DFT results

| crystal | space group | system | functional | remark | surface energy γ [J m⁻²] |
|---|---|---|---|---|---|
| Pb$_4$MgS$_2$Se$_3$(11$\bar{2}$0) surface | R3m | 4.2 Å thick film | DFT (LDA) | doubtful: it includes the strain energy of another functional's geometry | 0.34 |
| Al$_4$Zn$_4$Mg$_5$(101) surface | I4/m | 7.6 Å thick film | DFT-r2SCAN | - | 0.89 |